DFT results

Ge7Si (space group Amm2) by PBEsol => a 3.999 angstrom, length of lattice vector b 7.996 angstrom, unit-cell edge length c 11.29 angstrom
InGa3Te2Se2 (space group P3m1), Ge_Ga (next to 1 Ga and 3 Se), site fraction 1/12 by PBE+D3(BJ) => a 4.009 angstrom, unit-cell edge length c 16.53 angstrom, avg. dopant–NN distance (4 neighbors) 2.587 angstrom, relative change in volume per atom 0.322 %
ScBiSb2Se6, Mn substituting for Sc in a sheet, 1 in 4 by r²SCAN => a 3.985 angstrom, length of lattice vector b 7.120 angstrom, height difference Δz between the highest and lowest atoms 6.828 angstrom, avg. dopant–NN distance (6 neighbors) 2.676 angstrom, change in the in-plane area per atom -0.501 %
CdZnSnO4 (space group Pmma) by PBEsol => a 6.168 angstrom, length of lattice vector b 3.268 angstrom, unit-cell edge length c 8.950 angstrom
thallium arsenic selenide (Tl3AsSe3) (space group R3m) by r²SCAN => a 10.08 angstrom, unit-cell edge length c 7.200 angstrom; vs experiment: a = 9.8, c = 7.08 Å
KSbP2S7 (space group C2) by PBE => a 9.068 angstrom, length of lattice vector b 10.40 angstrom, unit-cell edge length c 6.895 angstrom
Ga2TeSe (space group R3m) by PBE+D3(BJ) => a 3.936 angstrom, unit-cell edge length c 24.16 angstrom, density ρ 5.318 g/cc, mean nearest-neighbor separation 2.512 angstrom, mean interlayer spacing ⟨d⟩ 8.053 angstrom
Rb2Sn2O3 (space group R-3m), Ca substituting for Rb (site 1 of 2), 1 in 8 by PBE => a 6.175 angstrom, unit-cell edge length c 15.19 angstrom, avg. dopant–NN distance (6 neighbors) 2.736 angstrom, relative change in volume per atom -3.931 %
C11b TaNi2, Ti_Ta, x_Ti = 20% by PBEsol => a 3.119 angstrom, unit-cell edge length c 7.785 angstrom, avg. dopant–NN distance (10 neighbors) 2.554 angstrom, relative change in volume per atom -1.143 %
Zn4Se2STe (space group Pm) by PBEsol => a 6.938 angstrom, length of lattice vector b 4.015 angstrom, unit-cell edge length c 6.942 angstrom
InGaPSb (space group P3m1), Sn_Ga (next to 4 P), x_Sn = 25% by PBE => a 4.386 angstrom, unit-cell edge length c 14.06 angstrom, avg. dopant–NN distance (4 neighbors) 2.601 angstrom, relative change in volume per atom 3.751 %
lead(II) iodide (PbI2), 2D sheet by PBEsol => a 4.539 angstrom, height difference Δz between the highest and lowest atoms 3.728 angstrom
ZrGeS3Se (space group P3m1), P substituting for S (site 2 of 3), 8.33% P by PBE+D3(BJ) => a 3.539 angstrom, unit-cell edge length c 11.62 angstrom, avg. dopant–NN distance (3 neighbors) 2.545 angstrom, relative change in volume per atom -1.030 %
FeAl, (110) film, about 8 Å thick by PBE => a 2.882 angstrom, length of lattice vector b 4.076 angstrom, mean nearest-neighbor separation 2.507 angstrom, height difference Δz between the highest and lowest atoms 6.557 angstrom
Ge2SbGaTe5 (space group P3m1) by rVV10 => a 4.272 angstrom, unit-cell edge length c 17.07 angstrom, density ρ 6.001 g/cc, mean nearest-neighbor separation 2.965 angstrom, average bond length from Te to its 3 closest atoms 2.973 angstrom
SnSi4C5 (space group R3m), Ge_Sn, site fraction 1/4 by PBE => a 3.177 angstrom, unit-cell edge length c 39.13 angstrom, avg. dopant–NN distance (4 neighbors) 1.963 angstrom, relative change in volume per atom -1.731 %